Relaxed structures from a DFT study of POF3 adsorbed on Pt(111)

They can include metastable forms and reference structures, such as a clean host or a free molecule. Learned potentials proposed many of the starting structures, and made any amorphous part.

A slab (F3OPPt76), relaxed in rev-vdW-DF2 with the first 38 atoms held:
81
Lattice="12.1874 0 0 -6.0937 10.5546 0 0 0 25" pbc="T T F"
Pt 0 0 6
Pt 4.811 0.555 6
Pt 9.622 1.111 6
Pt 2.245 1.667 6
Pt 7.056 2.222 6
Pt -0.321 2.777 6
Pt 4.49 3.333 6
Pt 9.301 3.889 6
Pt 1.924 4.444 6
Pt 6.735 5 6
Pt -0.641 5.555 6
Pt 4.169 6.111 6
Pt -3.207 6.666 6
Pt 1.604 7.222 6
Pt 6.414 7.777 6
Pt -0.962 8.333 6
Pt 3.849 8.888 6
Pt -3.528 9.444 6
Pt 1.283 9.999 6
Pt 3.207 0.37 8.283
Pt 8.018 0.926 8.283
Pt 0.641 1.481 8.283
Pt 5.452 2.037 8.283
Pt 10.263 2.592 8.283
Pt 2.886 3.148 8.283
Pt 7.697 3.703 8.283
Pt 0.321 4.259 8.283
Pt 5.132 4.814 8.283
Pt -2.245 5.37 8.283
Pt 2.566 5.925 8.283
Pt 7.377 6.481 8.283
Pt 0 7.036 8.283
Pt 4.811 7.592 8.283
Pt -2.566 8.147 8.283
Pt 2.245 8.703 8.283
Pt -5.132 9.258 8.283
Pt -0.321 9.814 8.283
Pt 4.49 10.369 8.283
Pt 1.607 0.185 10.541
Pt 6.418 0.739 10.542
Pt 11.229 1.294 10.543
Pt 3.849 1.851 10.541
Pt 8.662 2.404 10.544
Pt 1.284 2.962 10.544
Pt 6.096 3.516 10.544
Pt -1.282 4.07 10.54
Pt 3.53 4.628 10.543
Pt 8.341 5.18 10.54
Pt 0.966 5.738 10.541
Pt 5.777 6.293 10.544
Pt -1.599 6.852 10.547
Pt 3.212 7.406 10.541
Pt -4.167 7.96 10.542
Pt 0.642 8.515 10.548
Pt 5.457 9.072 10.543
Pt -1.92 9.624 10.547
Pt 2.892 10.181 10.541
Pt 0.006 0.009 12.838
Pt 4.819 0.572 12.831
Pt 9.632 1.12 12.838
Pt 2.253 1.675 12.837
Pt 7.065 2.233 12.838
Pt -0.313 2.785 12.839
Pt 4.498 3.344 12.838
Pt 9.31 3.897 12.838
Pt 1.934 4.451 12.839
Pt 6.742 5.007 12.838
Pt -0.631 5.555 12.831
Pt 4.179 6.118 12.838
Pt -3.207 6.671 12.83
Pt 1.619 7.225 12.832
Pt 6.42 7.786 12.839
Pt 3.857 8.896 12.838
Pt -3.528 9.454 12.833
Pt 1.296 10.013 12.832
Pt -0.954 8.342 12.851
O -0.96 8.423 15.536
F -2.245 6.326 16.247
F 0.149 6.233 16.261
P -1.011 7.242 16.387
F -1.01 7.518 17.907

A slab (F3OPPt76), relaxed in rev-vdW-DF2 with the first 38 atoms held:
81
Lattice="12.1874 0 0 -6.0937 10.5546 0 0 0 25" pbc="T T F"
Pt 0 0 6
Pt 4.811 0.555 6
Pt 9.622 1.111 6
Pt 2.245 1.667 6
Pt 7.056 2.222 6
Pt -0.321 2.777 6
Pt 4.49 3.333 6
Pt 9.301 3.889 6
Pt 1.924 4.444 6
Pt 6.735 5 6
Pt -0.641 5.555 6
Pt 4.169 6.111 6
Pt -3.207 6.666 6
Pt 1.604 7.222 6
Pt 6.414 7.777 6
Pt -0.962 8.333 6
Pt 3.849 8.888 6
Pt -3.528 9.444 6
Pt 1.283 9.999 6
Pt 3.207 0.37 8.283
Pt 8.018 0.926 8.283
Pt 0.641 1.481 8.283
Pt 5.452 2.037 8.283
Pt 10.263 2.592 8.283
Pt 2.886 3.148 8.283
Pt 7.697 3.703 8.283
Pt 0.321 4.259 8.283
Pt 5.132 4.814 8.283
Pt -2.245 5.37 8.283
Pt 2.566 5.925 8.283
Pt 7.377 6.481 8.283
Pt 0 7.036 8.283
Pt 4.811 7.592 8.283
Pt -2.566 8.147 8.283
Pt 2.245 8.703 8.283
Pt -5.132 9.258 8.283
Pt -0.321 9.814 8.283
Pt 4.49 10.369 8.283
Pt 1.605 0.181 10.541
Pt 6.418 0.739 10.544
Pt 11.228 1.291 10.541
Pt 3.853 1.848 10.542
Pt 8.664 2.404 10.543
Pt 1.287 2.962 10.546
Pt 6.099 3.516 10.541
Pt -1.28 4.071 10.542
Pt 3.528 4.626 10.547
Pt 8.344 5.182 10.543
Pt 0.968 5.735 10.547
Pt 5.779 6.292 10.541
Pt -1.601 6.85 10.541
Pt 3.211 7.405 10.541
Pt -4.166 7.959 10.543
Pt 0.642 8.517 10.54
Pt 5.455 9.069 10.544
Pt -1.922 9.627 10.544
Pt 2.889 10.181 10.544
Pt 0.009 0.006 12.838
Pt 4.821 0.56 12.838
Pt 9.629 1.117 12.838
Pt 2.257 1.665 12.831
Pt 7.066 2.228 12.838
Pt -0.319 2.78 12.832
Pt 4.506 3.335 12.833
Pt 9.307 3.895 12.839
Pt 6.745 5.006 12.838
Pt -0.641 5.563 12.832
Pt 4.185 6.124 12.83
Pt -3.199 6.674 12.838
Pt 1.613 7.237 12.831
Pt 6.425 7.784 12.838
Pt -0.952 8.339 12.838
Pt 3.858 8.896 12.84
Pt -3.519 9.448 12.838
Pt 1.291 10.006 12.839
Pt 1.933 4.45 12.851
O 1.927 4.333 15.536
F 0.697 6.46 16.256
F 3.092 6.496 16.255
P 1.909 5.515 16.387
F 1.914 5.237 17.908

A slab (F3OPPt76), relaxed in rev-vdW-DF2 with the first 38 atoms held:
81
Lattice="12.1874 0 0 -6.0937 10.5546 0 0 0 25" pbc="T T F"
Pt 0 0 6
Pt 4.811 0.555 6
Pt 9.622 1.111 6
Pt 2.245 1.667 6
Pt 7.056 2.222 6
Pt -0.321 2.777 6
Pt 4.49 3.333 6
Pt 9.301 3.889 6
Pt 1.924 4.444 6
Pt 6.735 5 6
Pt -0.641 5.555 6
Pt 4.169 6.111 6
Pt -3.207 6.666 6
Pt 1.604 7.222 6
Pt 6.414 7.777 6
Pt -0.962 8.333 6
Pt 3.849 8.888 6
Pt -3.528 9.444 6
Pt 1.283 9.999 6
Pt 3.207 0.37 8.283
Pt 8.018 0.926 8.283
Pt 0.641 1.481 8.283
Pt 5.452 2.037 8.283
Pt 10.263 2.592 8.283
Pt 2.886 3.148 8.283
Pt 7.697 3.703 8.283
Pt 0.321 4.259 8.283
Pt 5.132 4.814 8.283
Pt -2.245 5.37 8.283
Pt 2.566 5.925 8.283
Pt 7.377 6.481 8.283
Pt 0 7.036 8.283
Pt 4.811 7.592 8.283
Pt -2.566 8.147 8.283
Pt 2.245 8.703 8.283
Pt -5.132 9.258 8.283
Pt -0.321 9.814 8.283
Pt 4.49 10.369 8.283
Pt 1.609 0.181 10.547
Pt 6.42 0.737 10.541
Pt 11.228 1.296 10.541
Pt 3.852 1.851 10.542
Pt 8.662 2.405 10.543
Pt 1.284 2.962 10.541
Pt 6.096 3.514 10.544
Pt -1.281 4.073 10.544
Pt 3.53 4.626 10.544
Pt 8.34 5.181 10.541
Pt 0.965 5.739 10.544
Pt 5.776 6.291 10.541
Pt -1.6 6.848 10.541
Pt 3.211 7.404 10.544
Pt -4.166 7.962 10.547
Pt 0.647 8.517 10.54
Pt 5.455 9.07 10.543
Pt -1.925 9.626 10.547
Pt 2.891 10.183 10.543
Pt 0 0.01 12.832
Pt 4.824 0.571 12.83
Pt 9.628 1.12 12.838
Pt 2.253 1.683 12.832
Pt 7.065 2.23 12.838
Pt -0.313 2.786 12.838
Pt 4.499 3.343 12.839
Pt 9.309 3.895 12.838
Pt 1.932 4.454 12.838
Pt 6.743 5.007 12.838
Pt -0.632 5.562 12.839
Pt 4.176 6.118 12.838
Pt -3.196 6.666 12.832
Pt 1.612 7.23 12.839
Pt 6.416 7.781 12.832
Pt -0.947 8.336 12.831
Pt 3.854 8.896 12.838
Pt 1.291 10.007 12.838
Pt -3.521 9.452 12.851
O -3.612 9.471 15.533
F -1.195 9.922 16.246
F -1.962 7.653 16.257
P -2.491 9.096 16.384
F -2.751 9.191 17.904

A slab (F3OPPt76), relaxed in rev-vdW-DF2 with the first 38 atoms held:
81
Lattice="12.1874 0 0 -6.0937 10.5546 0 0 0 25" pbc="T T F"
Pt 0 0 6
Pt 4.811 0.555 6
Pt 9.622 1.111 6
Pt 2.245 1.667 6
Pt 7.056 2.222 6
Pt -0.321 2.777 6
Pt 4.49 3.333 6
Pt 9.301 3.889 6
Pt 1.924 4.444 6
Pt 6.735 5 6
Pt -0.641 5.555 6
Pt 4.169 6.111 6
Pt -3.207 6.666 6
Pt 1.604 7.222 6
Pt 6.414 7.777 6
Pt -0.962 8.333 6
Pt 3.849 8.888 6
Pt -3.528 9.444 6
Pt 1.283 9.999 6
Pt 3.207 0.37 8.283
Pt 8.018 0.926 8.283
Pt 0.641 1.481 8.283
Pt 5.452 2.037 8.283
Pt 10.263 2.592 8.283
Pt 2.886 3.148 8.283
Pt 7.697 3.703 8.283
Pt 0.321 4.259 8.283
Pt 5.132 4.814 8.283
Pt -2.245 5.37 8.283
Pt 2.566 5.925 8.283
Pt 7.377 6.481 8.283
Pt 0 7.036 8.283
Pt 4.811 7.592 8.283
Pt -2.566 8.147 8.283
Pt 2.245 8.703 8.283
Pt -5.132 9.258 8.283
Pt -0.321 9.814 8.283
Pt 4.49 10.369 8.283
Pt 1.605 0.181 10.541
Pt 6.417 0.739 10.544
Pt 11.228 1.291 10.541
Pt 3.852 1.849 10.541
Pt 8.663 2.404 10.544
Pt 1.287 2.963 10.547
Pt 6.099 3.517 10.54
Pt -1.281 4.071 10.543
Pt 3.528 4.627 10.547
Pt 8.343 5.183 10.543
Pt 0.967 5.736 10.547
Pt 5.778 6.292 10.541
Pt -1.601 6.851 10.541
Pt 3.211 7.405 10.542
Pt -4.166 7.96 10.543
Pt 0.642 8.517 10.541
Pt 5.455 9.069 10.544
Pt -1.923 9.628 10.544
Pt 2.888 10.181 10.544
Pt 0.008 0.007 12.838
Pt 4.82 0.561 12.84
Pt 9.629 1.118 12.838
Pt 2.256 1.665 12.83
Pt 7.065 2.229 12.839
Pt -0.319 2.781 12.833
Pt 4.505 3.335 12.831
Pt 9.306 3.896 12.838
Pt 6.743 5.007 12.838
Pt -0.641 5.564 12.832
Pt 4.183 6.125 12.832
Pt -3.201 6.675 12.838
Pt 1.612 7.237 12.832
Pt 6.424 7.785 12.838
Pt -0.954 8.341 12.838
Pt 3.858 8.898 12.839
Pt -3.52 9.449 12.838
Pt 1.291 10.009 12.838
Pt 1.932 4.453 12.851
O 1.854 4.506 15.543
F 2.788 2.233 16.262
F 4.278 4.109 16.266
P 2.778 3.77 16.396
F 2.559 3.941 17.916

A slab (F3OPPt76), relaxed in rev-vdW-DF2 with the first 38 atoms held:
81
Lattice="12.1874 0 0 -6.0937 10.5546 0 0 0 25" pbc="T T F"
Pt 0 0 6
Pt 4.811 0.555 6
Pt 9.622 1.111 6
Pt 2.245 1.667 6
Pt 7.056 2.222 6
Pt -0.321 2.777 6
Pt 4.49 3.333 6
Pt 9.301 3.889 6
Pt 1.924 4.444 6
Pt 6.735 5 6
Pt -0.641 5.555 6
Pt 4.169 6.111 6
Pt -3.207 6.666 6
Pt 1.604 7.222 6
Pt 6.414 7.777 6
Pt -0.962 8.333 6
Pt 3.849 8.888 6
Pt -3.528 9.444 6
Pt 1.283 9.999 6
Pt 3.207 0.37 8.283
Pt 8.018 0.926 8.283
Pt 0.641 1.481 8.283
Pt 5.452 2.037 8.283
Pt 10.263 2.592 8.283
Pt 2.886 3.148 8.283
Pt 7.697 3.703 8.283
Pt 0.321 4.259 8.283
Pt 5.132 4.814 8.283
Pt -2.245 5.37 8.283
Pt 2.566 5.925 8.283
Pt 7.377 6.481 8.283
Pt 0 7.036 8.283
Pt 4.811 7.592 8.283
Pt -2.566 8.147 8.283
Pt 2.245 8.703 8.283
Pt -5.132 9.258 8.283
Pt -0.321 9.814 8.283
Pt 4.49 10.369 8.283
Pt 1.61 0.184 10.54
Pt 6.417 0.738 10.543
Pt 11.225 1.294 10.547
Pt 3.853 1.85 10.543
Pt 8.665 2.403 10.547
Pt 1.289 2.959 10.541
Pt 6.097 3.518 10.541
Pt -1.28 4.073 10.542
Pt 3.531 4.627 10.543
Pt 8.34 5.184 10.541
Pt 0.965 5.736 10.544
Pt 5.775 6.295 10.544
Pt -1.602 6.848 10.544
Pt 3.208 7.403 10.541
Pt -4.167 7.961 10.544
Pt 0.644 8.513 10.541
Pt 5.456 9.07 10.541
Pt -1.921 9.626 10.544
Pt 2.891 10.184 10.547
Pt 0.016 0.003 12.83
Pt 4.817 0.564 12.838
Pt 2.253 1.674 12.838
Pt 7.057 2.232 12.832
Pt -0.307 2.793 12.83
Pt 4.497 3.342 12.838
Pt 9.309 3.905 12.832
Pt 1.934 4.452 12.838
Pt 6.743 5.008 12.838
Pt -0.632 5.566 12.839
Pt 4.178 6.117 12.838
Pt -3.199 6.676 12.838
Pt 1.612 7.229 12.838
Pt 6.424 7.784 12.839
Pt -0.955 8.34 12.838
Pt 3.86 8.888 12.832
Pt -3.519 9.452 12.839
Pt 1.285 10.003 12.832
Pt 9.63 1.12 12.851
O 9.55 1.141 15.541
F -0.221 1.603 16.245
F 5.12 9.884 16.25
P 10.677 0.769 16.385
F 10.424 0.856 17.908
